Simulation summary

## O vacancy with added 2 H near the interface of La-doped HfO2/SiO2 on Si(001), 0.2 Å into the amorphous HfO2 from interface 2, the first interface of SiO2 with HfO2
HSE06 results
remark: one site in one model; this method missed its lab check
trap energy ET − EV for the +2/0 transition, referenced to the Si valence band: 0.96 eV

## O dangling bond with one Si backbond close to the interface of SiO2 on Si(111), 4.2 Å into the amorphous SiO2 from interface 1
r²SCAN results
remark: one site in one model; one charge is only metastable; the defect moves or rebonds away from this site; its rebonding leaves an atom further out short of a bond; the same calculation in HSE06 missed its lab check
trap energy ET − EV for the +1/0 transition, referenced to the Si valence band: -0.04 eV